Simulation summary

compound & space group & system & method & remark & result \\
\hline
GaAl3P4 & P-43m & interstitial Si, an ordered alloy, in the growth that favours it most, with chemical potentials relative to the elements of 0 eV for Si & r2SCAN with HSE06 band edges & a lower state may be missing; an unsure finite-size correction; not checked against measurements & charge-state +3 formation energy (EF at the VB maximum) 1.20 eV \\
bare AlN(10-10) & - & ordered monolayer of the carboxylic acid C13H23F3O2 (R-COOH → RCOO* + H*, R = 12,12,12-trifluorododecyl, H* on a surface anion), 2.59 molecules per nm², 2 per cell & BEEF-vdW on rev-vdW-DF2 geometries & this kind of calculation missed its lab check; such changes were mostly too negative & ΔΦ (vacuum level shift, no band bending) -0.99 eV \\
outward diffusion of O at the Mo/Si-terminated tetragonal MoSi2(110) surface & - & 1.9 O atoms/nm², from its most stable site up to 2.15 Å deep to that on the surface & r2SCAN+rVV10 on rescaled rev-vdW-DF2 geometries & not checked against measurements; a host atom moved far off its site & ZPE-uncorrected overall barrier 0.00 eV \\
surface reaction SiH₃CH₃* → SiH₂CH₃* + H* on silicon-terminated CoSi₂(111) precovered with 3.6 CO/nm² & - & periodic surface cell of 1.12 square nanometres & rev-vdW-DF2 & this method missed its lab check on clean surfaces' barriers; any barrier to entering the layer is left out & energy of the activated complex relative to the reactant in the gas phase 0.23 eV \\
C (carbon) & Fd3̄m, #227 & Mg–N complex (Mg(C)–N(C)), C3v-symmetric defect, net charge -1 & PBEsol at r2SCAN's lattice & - & mean N–C distance (defect N to 3 C neighbours) 1.480 Å \\
gaseous W(CO)5(PMe3) & - & name: pentacarbonyl(trimethylphosphine)tungsten & ωB97M-V//ωB97X-D3(BJ) & not checked against measurements; more diffuse functions might bind the anion more & AEA 0.01 eV; anion vertical electron detachment energy (VEDE) 0.09 eV \\
MgO (magnesium oxide) & Fm3̄m, #225 & Os-for-Mg substitution, charge +3, spin 3/2, about Oh symmetry, nucleus: Os with 6 O at 1.96 to 1.97 Å, part of the defect and with the most spin & HSE06 hybrid DFT & - & spin-up minus spin-down electron count in the atom's Voronoi cell 2.071 electrons; local s-channel spin population (PAW-sphere projection) 0.109 electrons; local p-channel spin population (PAW-sphere projection) 0.016 electrons; Nd↑ − Nd↓ in the atom's PAW sphere 2.097 electrons; f-orbital spin population in the atom's PAW sphere -0.022 electrons \\
H-terminated Ge(110) (one H per surface Ge atom) & - & etch step (*Ge)(*GeH)GeF2 + H2O(g) → (*Ge)GeF2(OH) + *GeH2 (H2O breaking the Ge-Ge chain bond; once the site has reacted with 1 HF), lateral cell size: 1.36 nm² & rev-vdW-DF2//r2SCAN+rVV10 & r2SCAN+rVV10 missed its lab check on barriers & reaction barrier measured from the adsorbed initial state 1.44 eV; ETS (relative to separated reactants) 1.16 eV; reverse barrier 0.73 eV \\
shorted FeCAP made of (001)-oriented Pca21 Hf₀.₅Zr₀.₅O₂ and (111)-oriented, nitrogen-terminated TiN electrodes & - & 6 cation planes thick, ordered alloy, rock-salt TiN strained to fit the film, abrupt single-domain model, polarization counted from cubic fluorite, at the interface that the polarization points away from & r2SCAN+rVV10 & not checked against measurements; an electrode reconstructed & areal density of contacts between oxygen in the film and titanium in the electrode 8.8 per nm²; minimum d(O–Ti) across the interface (film O, electrode Ti) 1.92 Å; interatomic distance averaged over O(film)···Ti(electrode) contacts 2.03 Å; areal density of contacts between hafnium in the film and titanium in the electrode 5.0 per nm²; minimum d(Hf–Ti) across the interface (film Hf, electrode Ti) 3.08 Å; interatomic distance averaged over Hf(film)···Ti(electrode) contacts 3.50 Å \\
zincblende gallium phosphide & - & Si–vacancy complex (Si(Ga)–V(Ga)), charge state 0, S = 1, approximately Cs symmetry & HSE06 hybrid DFT & - & total spin population on the Ga atoms 0.17 electrons; total spin population on the P atoms 1.83 electrons; total spin population on the Si atoms 0.00 electrons \\
a shorted capacitor of polar (Pca21) Hf0.5Zr0.5O2 (001) between RuAl(110) electrodes & - & 8 cation planes thick, ordered alloy, CsCl-type RuAl strained to fit the film, abrupt single-domain model, polarization counted from cubic fluorite, with 1/2 O added for each outermost cation at its top interface, polarized toward the top interface & spin-polarized r2SCAN+rVV10 on geometries relaxed without spin & not checked against measurements; includes any change in the interface's reconstruction & energy relative to the stoichiometric interface (O₂ reference at 0 K, uncorrected) -4.06 eV per O added \\
Si0.5Ge0.5(100)-(2×1), with one H on each dimer atom & - & etch step (*Ge)2(*GeH)SiH + HCl(g) → (*Ge)(*GeH)SiHCl + *GeH (HCl breaking the Si-Ge back bond), at the Si that starts bonded to H at 1.49, Ge at 2.38, Ge at 2.39 and Ge at 2.45 Å, whose 2.38 Å bond breaks, 1.22 nm² cell & rev-vdW-DF2//r2SCAN+rVV10 & not checked against measurements; one random arrangement of the alloy & ΔE_ads prior to reaction (< 0 when bound) -0.20 eV; energy change on forming the product from the separated reactants 0.00 eV; product energy relative to the separated reactants at the best site found -0.18 eV \\